Calculated properties

Calculations on atomic Br adsorbed on Si(111), with one H on each top Si atom (coverage of 0.87 × 10¹⁴ cm⁻²) with r2SCAN+rVV10 yield a shortest bond length between an Br atom of the adsorbate and an Si atom of the surface of 2.30 Å.
Calculations on the $\mathrm{Er_{Mg}}$ defect in ordered Mg$_{0.25}$Zn$_{0.75}$Se (P$\bar{4}$3m) (ordered structure, atoms exchanged with the bulk elements) with rev-vdW-DF2 with HSE06 band edges (remark: the guest's 4f shell is frozen; not checked against measurements) yield a defect formation energy with E$_{F}$ halfway between the VBM and CBM of -0.53 eV and a stable charge state q at midgap E$_{F}$ of 1 e.
Calculations on an In atom (bonded to 6 O; 2.58 Å from the defect) at interstitial H (charge -1; as a hydroxyl; nearest metals Ga at 2.4 Å, In at 2.5 Å, In at 2.6 Å, In at 2.6 Å and In at 2.9 Å) in In-Ga-O in the amorphous phase (In:Ga at. ratio 2:1) with DFT (r2SCAN) (remark: not checked against measurements; a learned potential made the glass; it may ionize in a larger cell; metals trap two of the electrons, and in HSE06 such forms are almost never as stable as charge +1; without the cell's charged background, about 0.2 eV higher per unit of positive charge; with the core hole its sign may differ) yield an initial-state In 1s core-level binding energy shift relative to the In average in the defect-free film of 0.28 eV and an In 1s BE shift (initial state only, same atom, defective minus pristine) of 0.15 eV.
Calculations on an O atom (bonded to 1 Ga and 2 Zn; 3.19 Å from the defect) at an O vacancy holding two H (charge +2; as one H on metal and a hydroxyl; the missing O was bonded to 1 Ga and 3 Zn; nearest metals Ga at 1.7 Å, Zn at 2.1 Å, Zn at 2.3 Å, Zn at 2.9 Å and Ga at 3.4 Å) in amorphous Ga-Zn oxide (Ga:Zn = 1:2) with DFT (r2SCAN) (remark: such values missed their lab check; a learned potential made the glass) yield a ¹⁷O NMR quadrupolar coupling parameter C_Q of 6.37 MHz and a η$_{Q}$ of 0.25.
With HISS, we obtain for an O vacancy with added H and OH near the interface of SiO2 on Si(001) (model 3) (a-SiO$_{2}$ side of interface 1, d = 0.4 Å) (remark: one site in one model; shallow levels aren't counted; a lower structure may be missing; its depth differs with its charge) a thermodynamically stable charge state across the entire band gap of Si of 0.00 e.
With optB88-vdW on rev-vdW-DF2 geometries, we obtain for an ordered monolayer of the phosphonic acid C6H7O3P (R-PO(OH)2 → RPO3H* + ½ H2, R = phenyl) on bare WC(0001), ending in W (4.55 molecules/nm², 2 per cell) (remark: not checked against measurements) an energy of reaction per attached molecule starting from the unfunctionalised substrate and the gas (negative if downhill) of -3.59 eV.
With DFT-PBEsol, we obtain for the $\mathrm{Pt_{i}}$ defect in wurtzite beryllia (in the most stable geometry along its diffusion pathway) (remark: a rival form or path lies close; not checked against measurements) a lowest principal elastic dipole moment at charge 0 (positive sign: defect expands the lattice) of 28.5 eV, a middle principal value of the elastic dipole tensor P$_{ij}$ at q = 0 (positive = expands the crystal) of 29.7 eV and a highest principal component of the elastic dipole tensor, P$_{max}$ (charge state 0, positive for expansion of the host) of 44.1 eV.
Calculations on a bilayer of HfSSe (S-Hf-Se from the bottom) midway between AbC AcB and AbC BaC stacking (stacking written from the bottom layer up, anion sites capitalized) with r2SCAN+rVV10 (remark: not checked against measurements) yield an energy referenced to the AbC AcB stacking order of 10.87 meV per unit cell, a van der Waals gap (distance between facing atomic planes) of 3.240 Å and an electrostatic potential jump from the vacuum below to the vacuum above of -95.9 mV.
Calculations on the $\mathrm{Ge_{Si}}$–$\mathrm{P_{Si}}$ complex in β-silicon nitride (charge 0, spin 1/2, about C1 symmetry, nucleus: P with 4 N at 1.57 to 1.67 Å, part of the defect, 3.07 Å from the atom with the most spin) with r2SCAN on HSE06 geometries (remark: this charge is never the stable one) yield a Voronoi atomic spin population ρ of 0.053 electrons.
Calculations on the reaction O-AlMe(OiPr)* + H2 → O-AlH(OiPr)* + CH4 (co-reactant's ligand exchange; following O-H* + AlMe2(OiPr) → O-AlMe(OiPr)* + CH4; the grafted Al is bonded to one O and one OH of the surface) on OH-terminated α-cristobalite SiO$_{2}$(101) with 4.9 OH nm⁻² as single silanols (A$_{cell}$ = 1.63 nm²) with transition-state theory on HSE06-D3(BJ)//r2SCAN+rVV10 (remark: r2SCAN+rVV10 missed its lab check on barriers) yield a log10 of the barrier-crossing rate in s⁻¹ per vacant site from the gas phase at 100 °C and 1 Torr of -22.5, a log10 of the barrier-crossing rate in s⁻¹ per vacant site from the gas phase at 200 °C and 1 Torr of -17.0, a log10 of the barrier-crossing rate in s⁻¹ per vacant site from the gas phase at 300 °C and 1 Torr of -13.5 and a log10 of the barrier-crossing rate in s⁻¹ per vacant site from the gas phase at 400 °C and 1 Torr of -11.0.
With DFT (r2SCAN), we obtain for oxygen vacancy with incorporated hydrogen near the interface between amorphous Al$_{2}$O$_{3}$ and the amorphous SiO$_{2}$ beneath it (a-SiO$_{2}$ side of interface 1, d = 0.5 Å) (remark: one site in one model; includes a wider rearrangement of the stack; not checked against measurements) an E$_{B}$, positive when bound, relative to interstitial H 4.3 Å deep in amorphous SiO$_{2}$, E$_{F}$ = E$_{CBM}$ of amorphous Al$_{2}$O$_{3}$ of 0.85 eV.
With r2SCAN+rVV10, we obtain for Si on Bi's site in rhombohedral Bi2Te3 (R-3m) a shortest Si–Te bond length, q = +1 of 2.58 Å, a displacement of Si from the lattice site in charge state +1 of 0.77 Å, a shortest Si–Te bond length, q = -1 of 2.77 Å and a displacement of Si from the lattice site in charge state -1 of 0.06 Å.
Calculations on the gas-phase dissociative ionization e⁻ + MoF5(NiPr2) → MoF5 + NiPr2⁺ (rearranged) + 2 e⁻ with ωB97M-V//ωB97X-D3(BJ) (remark: not checked against measurements) yield a thermochemical threshold E$_{th}$(0 K) of 6.39 eV.
Calculations on one C atom + pristine 1L-MoS$_{2}$ (1H phase, no substrate) with r2SCAN+rVV10 (remark: r2SCAN+rVV10 missed the one such barrier measured; bonds of the sheet break open) yield an energy of the penetration transition state with respect to the isolated atom of -1.62 eV.
With hybrid DFT (HSE06), we obtain for F on O's site next to Y on Hf's site in HfZrO4 (Pc) (polar orthorhombic phase, Hf and Zr in alternate (001) planes, charge -1, spin 1/2, on the O site with 1 Hf and 2 Zr at a mean 2.11 Å, about C1 symmetry, nucleus: Zr with 6 O at 2.11 to 2.39 Å and 1 F at 2.18 Å, with the most spin) (remark: this charge is never the stable one) a Voronoi atomic spin population ρ of 0.440 electrons, a local s-channel spin population (PAW-sphere projection) of 0.036 electrons, a PAW-sphere p spin population of the atom of -0.001 electrons, an atomic d spin population ρ$_{d}$ (PAW sphere) of 0.331 electrons and a f-orbital spin population in the atom's PAW sphere of 0.001 electrons.
With PBEsol ΔSCF on r2SCAN+rVV10 geometries, we obtain for a Si atom (in Cl3Si; bonded to 3 Cl, and to O of the surface) of reacted SiHCl3 (split into Cl3HOSi (with OH from the slab, with no bond to the surface) and H (on Ge)) on OH/H-terminated Ge(100)-(2×1) (one of each per dimer, all OH on the same side of the dimer row) (coverage 0.78 × 10¹⁴ cm⁻²) (remark: not checked against measurements; other products may be lower) a ΔE$_{b}$(Si 2p3/2) relative to the Si site with bonds to H and 3 Cl in an isolated SiHCl$_{3}$ molecule of -1.33 eV.
With rev-vdW-DF2, we obtain for Ni(CH3N(CH3)CH2C(CH3)O)(dmap) adsorbed on Al-terminated Ni2Al3(10-11) (dmap: 1-dimethylamino-2-propoxide) (remark: a bond is so stretched that an adsorbate may be little more than its pieces) a closest Ni(ads)–Al(surf) contact of 2.33 Å, a closest O(ads)–Al(surf) contact of 1.83 Å, a closest N(ads)–Al(surf) contact of 2.27 Å, a closest C(ads)–Al(surf) contact of 2.09 Å, a maximum C–C bond distance in the adsorbate of 1.55 Å and a maximum C–O bond distance in the adsorbate of 1.49 Å.
Calculations on wurtzite ZnO doped with 8.33% Be on the cation sites ((0001) epitaxial film, biaxial strain of +2%, alloy modelled by one Zn$_{44}$Be$_{4}$O$_{48}$ SQS, spatially uniform P reversal passing through hexagonal BN-like layers) with DFT (r2SCAN) (remark: not checked against measurements) yield a polarization reversal barrier of 162.8 meV per formula unit, an E$_{reversed}$ − E$_{initial}$ (dopants fixed in place) of 0.0 meV per formula unit and a c-axis spontaneous polarization, half the polarization change on switching of 79.2 μC cm⁻².
Calculations on a C atom (bonded to H and 2 C, and to 3 W of the surface) of intact adsorbed tricarbonyl(1,3-cyclohexadiene)ruthenium on bare W(110) (coverage 0.88 per nm²) with PBEsol ΔSCF on r2SCAN+rVV10 geometries (remark: its lab check passed, but had no case like this; partly dissociated, with a bond stretched by over 18%) yield a C 1s core-level binding energy (CLBE, Fermi-level reference, aligned to one measured peak) of 285.05 eV.
With DFT-PBEsol, we obtain for the band of the O-H stretch of OH bonded to Ga (one mode per cell) at the reacting site before the step O-H* + O-Si(SiCl3)Cl2* → (O)2Si(SiCl3)Cl* + HCl (earlier: Si2Cl6 binds at O-H and loses Cl as HCl; SiCl3 = trichlorosilyl) on a-InGaZnO$_{4}$ (6.9 OH/nm²) (1.2 nm² per periodic cell) (remark: one small patch, and a learned potential made the glass) an average bond length for the stretching mode of 0.973 Å.
Calculations on thallium-doped 4H-SiC (P6_3mc) containing 3.0×10²¹ cm⁻³ of substitutional Tl_C (6.25% of that sublattice) (uncharged dopants in a regular array, each on a hexagonal site next to 4 silicon atoms, r2SCAN lattice as before doping, 3m symmetry at the dopant, SOC ignored) with TASK on r2SCAN geometries (remark: not checked against measurements; the structure may be peculiar to so small a cell; another form is close in energy, and other methods may prefer it) yield a calculated first moment of the lowest in-gap impurity band above the VBM of 0.34 eV, a calculated low-energy edge of the first impurity band in the forbidden gap, referenced to the valence band edge of -0.09 eV, a calculated upper edge of the lowest impurity band in the forbidden gap relative to the valence-band top of 0.65 eV, a filling of the lowest impurity band in the gap of 100 %, a localization on Tl of the lowest impurity band in the gap of 16 % and a percentage of the lowest in-gap impurity band on the neighbors of Tl of 29 %.
Calculations on the etch step (*Ge)2(*GeH)Si(OH) + HF(g) + HF(g) → (*Ge)2(*GeH)SiF + HF(g) + H2O(g) (HF replacing OH, with a second HF as the proton's relay) on slab of Si$_{0.5}$Ge$_{0.5}$(100) with OH and H bonded to the Si and Ge atoms of each dimer, respectively, on alternating sides of the row (1.22 nm² slab cell, reaction at the Si with starting bonds of 1.66 Å to O and 2.39, 2.39 and 2.46 Å to Ge, of which the 1.66 Å one is cleaved) with RPBE//r2SCAN+rVV10 (remark: not checked against measurements; one random arrangement of the alloy) yield a total adsorption energy of the two co-adsorbed reactants (negative for exothermic adsorption) of -0.66 eV.
Calculations on an H atom (neighbours Ga at 1.56 Å (which has 3 O); nearest O at 2.66 and 2.70 Å) at an O vacancy holding one H (charge +1; as H on metal; the missing O was bonded to 3 Ga; nearest metals Ga at 1.6 Å, Ga at 2.7 Å, Ga at 3.2 Å, Ga at 3.4 Å and Zn at 3.4 Å) in amorphous Ga-Zn oxide (Ga:Zn = 2:1) with LAK on r2SCAN geometries (remark: such values missed their lab check, which had only other elements; a learned potential made the glass) yield a quadrupolar coupling C_Q(²H) of 0.075 MHz and a η$_{Q}$ of 0.09.
Calculations on the $\mathrm{Pd_{Hf}}$ defect in monoclinic hafnium dioxide (P2$_{1}$/c) (charge -3, spin 1/2, about C1 symmetry, nucleus: O with 3 Hf at 2.05 to 2.17 Å and 1 Pd at 2.12 Å, 2.12 Å from the atom with the most spin) with r2SCAN on HSE06 geometries (remark: in a test radical the isotropic part was over 25% off the all-electron value) yield a ¹⁷O isotropic hyperfine coupling constant of -35.7 MHz and an A$_{dip}$(¹⁷O) (A∥ = A$_{iso}$ + 2A_dip) of -6.50 MHz.